Computed values

| Crystal | Space group | System | Theory | Remark | Result |
|---|---|---|---|---|---|
| reaction Mo(C6H6)2* → Mo(cyclo[CCHCHCHCHCH])(C6H6)* + H* on Mo(110) precovered with 11.4 O per nm² | - | in-plane cell area 1.75 nm² | optB88-vdW//rev-vdW-DF2 | the same calculation in rev-vdW-DF2 missed its lab check on clean surfaces' barriers; the layer rearranges into a higher form than its reference, and a lower one may exist; the layer has a lower arrangement that the search missed; the barrier may be too high, as the path starts above the reactants' lowest state | reverse barrier height, E_b,rev, from products at infinite separation on the surface 2.56 eV |
| self-trapped hole center in the peroxide configuration (q = +2) in amorphous In-Ga-Zn oxide (2:1:2 cation ratio) | - | on atoms within a few Å of an O site at the top of the valence band, originally bonded to Ga at 1.90 Å, Zn at 1.94 Å, Zn at 2.04 Å, In at 2.11 Å | DD-PBE0 | a learned potential made the glass; not checked against measurements, and a related check on crystals missed; a single hole may be bound too weakly; one site in one model; includes a lasting rearrangement of the glass | correlation energy U -0.63 eV |
| Ir(111) surface with a 1/4 ML (2×2) oxygen overlayer in fcc hollow sites | - | Al atom (bonded to 3 C, and to O of the surface) of intact adsorbed AlEt3, coverage 0.98 × 10¹⁴ cm⁻² | RPBE ΔSCF on r2SCAN+rVV10 geometries | its lab check passed, but had no case like this; its calibration, in a metal, may not carry over; at best metastable, as a reacted form is lower | BE(Al 2p3/2) relative to the Fermi edge with single-line experimental calibration 71.62 eV |
| isolated Kr⁰–La⁰ atom pair | - | lowest of the calculated electronic states | scalar-relativistic r2SCAN | - | highest occupied molecular orbital energy at a separation of 0.8 Å -2.69 eV; highest occupied molecular orbital energy at a separation of 0.9 Å -2.57 eV; highest occupied molecular orbital energy at a separation of 1 Å -2.52 eV; highest occupied molecular orbital energy at a separation of 1.1 Å -2.60 eV; highest occupied molecular orbital energy at a separation of 1.2 Å -2.69 eV; highest occupied molecular orbital energy at a separation of 1.3 Å -2.43 eV |
| the gas-phase reaction Zr(NHMe)(NMe2)3 → Zr(NMe2)3 + NHMe | - | - | PBE0-D3(BJ) | not checked against measurements | bond dissociation enthalpy (BDE) at 298 K 370.3 kJ mol⁻¹; reaction entropy at 298 K and 1 bar 162 J/(mol K) |
| a-SiO2 with an OH site density of 4.1 sites/nm² | - | reaction [C4H9O3P]H* + HfCp2Me2 → [C4H9O3P]Hf(C5H5)2Me* + CH4 (HfCp2Me2 = bis(cyclopentadienyl)dimethylhafnium) at a full inhibitor layer of butylphosphonic acid (bound by BuPO3H2 + OH* → PC4H10O3* + H2O; 3.4 per nm²), less one molecule per cell,, A = 1.45 nm² per cell | rev-vdW-DF2//r2SCAN+rVV10 | not checked against measurements; one patch of a glass that a learned potential made; the slab has a lower form | saddle-point energy relative to the isolated reactants -0.05 eV; activation energy from the adsorbed state 0.71 eV; final-state energy with products adsorbed, relative to reactants at infinite separation -2.70 eV; reaction energy from the separated reactants to the separated products -2.44 eV |
| amorphous HfO2 with 6.7 OH per nm² | - | reaction O-H* + HfCp2Me2 → O-Hf(C5H5)2Me* + CH4 (HfCp2Me2 = bis(cyclopentadienyl)dimethylhafnium) at a full inhibitor layer of (dimethylamino)trimethylsilane (bound by SiMe3(NMe2) + H* → SiC3H9* + C2H7N; 2.5 per nm²), less one molecule per cell,, 1.19 nm² cell, gas at 10 Pa | transition-state theory on rev-vdW-DF2//r2SCAN+rVV10 | not checked against measurements; one patch of a glass that a learned potential made; with estimated vibrations | Arrhenius activation energy referenced to the adsorbed state at 250 °C 1.07 eV; log10 of the surface reaction rate constant relative to the adsorbed state, k in s⁻¹, T = 250 °C 0.9; log10(k_rev/s⁻¹) at 250 °C -5.0; log10 of the reaction probability per impingement at T = 250 °C -9.6 |
| the gas-phase ion-pair formation e⁻ + SiH2(PMe3) → SiH2⁻ + PMe3⁺ + e⁻ | - | - | CCSD(T)//ωB97X-D3(BJ) | not checked against measurements | thermodynamic energy threshold E_thr at 0 K 8.39 eV |
| amorphous In-Ga-Zn oxide (In:Ga:Zn = 1:1:2) | - | Zn atom (bonded to 4 O; 3.64 Å from the defect) at an O vacancy holding one H (charge +1; as H on metal; the missing O was bonded to 2 Ga and 1 Zn; nearest metals Ga at 1.7 Å, Ga at 1.9 Å, Zn at 2.0 Å, In at 3.2 Å and Zn at 3.4 Å) | DFT-r2SCAN | not checked against measurements; a learned potential made the glass; without the cell's charged background, about 0.2 eV higher per unit of positive charge; with the core hole its sign may differ | initial-state ΔBE(Zn 1s) vs. the Zn mean in the defect-free film -0.04 eV; change in the atom's initial-state Zn 1s binding energy on introducing the defect 0.07 eV |
| Hf0.5Zr0.5O2 (polar orthorhombic Pca2₁) doped with La on 6.25% of the cation sublattice and charge-balanced by vacancies on 1.56% of O sites | - | (111) thin film, in-plane biaxial strain +1%, one Hf15Zr15La2O63 quasirandom supercell, homogeneous ferroelectric switching with the path passing through the tetragonal polymorph | DFT (LDA) | not checked against measurements; the tetragonal structure is no minimum here, so the path may pass by others | ferroelectric switching energy barrier 51.2 meV per formula unit; ΔE between final and initial polarization states, E_final − E_initial, with dopants kept on their original sites 35.4 meV per formula unit; c-axis spontaneous polarization, half the polarization change on switching 47.6 μC/cm2 |
| an isolated pair of neutral La and Os atoms | - | lowest electronic state found, head-on collision, by centre-of-mass energy | scalar-relativistic PBE0 | not checked against measurements; lacks spin-orbit coupling, which matters here | classical turning point at 1 eV 1.736 Å; classical turning point at 3 eV 1.696 Å; classical turning point at 10 eV 1.601 Å; classical turning point at 30 eV 1.449 Å; classical turning point at 100 eV 1.230 Å; classical turning point at 300 eV 1.009 Å |
| the transition state of the gas-phase reaction SiCl(CH3)3 + C6H5OH → Si(CH3)3(OC6H5) + HCl | - | singlet path; second reactant: a molecular model of a phenolic hydroxyl; surface modeled: an oxidised carbon mask, or a resist | ωB97X-D3(BJ) | - | absolute value of the imaginary frequency 174 1/cm; Hirshfeld partial charge summed over the first reactant's atoms -0.18 e |
| a-In–Ga–Zn–O with cation ratio In:Ga:Zn = 1:2:1 | - | In atom (bonded to 5 O at 2.08 to 2.20 Å), sample 3, generated by quenching, no defect introduced | HSE06 on r2SCAN geometries | such values missed their lab check, which had only other elements; a learned potential made the glass; the sign means little, as η is near 1 | ¹¹⁵In quadrupolar coupling constant C_Q 178 MHz |
| a-InGaZnO4 | - | O atom (bonded to 2 In and 1 Ga; 3.39 Å from the defect) at an O vacancy (charge 0; the missing O was bonded to 3 In and 1 Zn; nearest metals Zn at 1.6 Å, In at 1.6 Å, In at 2.3 Å, In at 2.5 Å and Ga at 3.6 Å) | LAK on r2SCAN geometries | such values missed their lab check; a learned potential made the glass | ¹⁷O quadrupole coupling constant (C_Q) 4.82 MHz |
| amorphous In-Ga-Zn oxide (In:Ga:Zn = 1:1:4) | - | Zn atom (bonded to 4 O; 3.68 Å from the defect) at an O vacancy holding one H (charge +1; as H on metal; the missing O was bonded to 1 In and 2 Zn; nearest metals Zn at 1.8 Å, In at 2.0 Å, Zn at 3.0 Å, Zn at 3.1 Å and Ga at 3.1 Å) | DFT-r2SCAN | such values missed their lab check; a learned potential made the glass | C_Q(⁶⁷Zn) 25.4 MHz; EFG tensor asymmetry 0.41 |
| Rh | Fm-3m | open step along [11-2] on the (111) surface, unreconstructed, one layer high | r2SCAN+rVV10 on rescaled PBEsol geometries | this method missed its lab check; run without spin, though a magnetic state lies lower | step energy ratio β/β_B (per unit length, B = close-packed step with a triangular microfacet) 1.20; step formation energy β per unit length extrapolated to infinite terrace width from 5.3–13.3 Å wide terraces 224.8 meV/Å |
| rhombohedral aluminium trifluoride | - | Ta interstitial | DFT-r2SCAN | this charge state isn't settled | tantalum Bader net charge at a total defect charge of +3 2.29 e |
| bare monoclinic-phase ZrO2 (-111) substrate | - | F atom (bonded to Zr of the surface; one of 2 alike) of reacted NF3 (split into NO (with O from the slab, with no bond to the surface) and 3 × F (on Zr)), coverage 0.75 × 10¹⁴ cm⁻² | r2SCAN ΔSCF on r2SCAN+rVV10 geometries | not checked against measurements; other products may be lower | ΔBE(F 1s) vs. F bonded to N in NF3(g) -5.47 eV; F 1s CLS in the initial-state approximation, relative to F bonded to N in isolated NF3 molecules -2.95 eV; final-state effect on the F 1s core-electron binding energy shift from F bonded to N in gaseous NF3 -2.52 eV |
| O-precovered Ru(0001) (0.25 ML, hcp sites, 2×2) | - | I atom (in ISi; bonded to Si) of reacted SiI4 (split into ISi (on O and Ru) and 3 × I (on Ru)), coverage 0.99 × 10¹⁴ cm⁻² | r2SCAN on r2SCAN+rVV10 geometries | other products may be lower | atoms-in-molecules (AIM) charge on I in the ground state -0.51 e; Bader charge of I with the core hole (hole charge included) 0.03 e; change in adsorbate Bader electron population from the ground state to the core-hole state (overestimates electron transfer) 0.89 |
| cuprite red copper oxide | - | Au replacing Cu | DFT-HSE06 | - | nearest-neighbor Au-O distance (charge state 0) 2.01 Å; magnitude of the Au displacement from its lattice site for defect charge 0 0.00 Å |
| Co at the coincidence interface of Cu(111) with C-terminated 3C-SiC(-1-1-1) | - | one solute atom per 0.72 nm², matched at 13:9 surface cells, rotated by 13.9°, SiC strained by -1.4% and -1.4% | DFT-r2SCAN | this method missed its lab check; an idealized interface, with no sites tried inside the SiC; may not be fully relaxed; includes a transfer of charge that parted faces wouldn't have | Rice-Wang ΔW_sep per solute, solute retained on the cleaved SiC surface (< 0 embrittling) -0.07 eV; change in ideal work of separation per unit area on solute segregation, solute remaining on the SiC surface -0.02 J m-2 |
| gaseous CuCl(py) | - | name: chloro(pyridine)copper | ωB97M-V//ωB97X-D3(BJ) | - | C(2p) character of the attached electron's orbital at the anion's equilibrium geometry 69 %; N(2p) character of the attached electron's orbital at the anion's equilibrium geometry 26 %; rms radius of the anion orbital holding the extra electron after geometry relaxation 2.0 Å |
| monoclinic (P21/c) ZrO2 with Ga on 12.5% of the cation sites and compensating vacancies on 3.12% of the O sites | - | stress-free, one quasi-random Zr28Ga4O62 cell | r2SCAN+rVV10 | - | mean Bader net atomic charge on gallium 2.00 e; mean Bader net atomic charge on zirconium 2.67 e; mean Bader net atomic charge on oxygen -1.34 e |
| CCCC* → CCC* + C* on Al/Ni-terminated NiAl(110) | - | - | optB88-vdW//rev-vdW-DF2 | not checked against measurements | reaction energy with each species adsorbed separately 0.03 eV |